formula  case  functional  remark  shortest Fe-Fe distance within the cluster [Å]  shortest distance to a surface N atom [Å]  net Bader charge on the cluster [e]  net Hirshfeld spin moment on the cluster [μB]  adhesion energy against the free cluster frozen in this shape (positive if bound) [eV]
a 4-atom Fe cluster on β-Si3N4(10-10) with 4.5 NH2 and 4.5 NH per nm²  lowest flat-lying form  r2SCAN+rVV10  the flat form may be barely stable, or a saddle; the flat form isn't level  2.25  2.08  0.09  12.0  2.76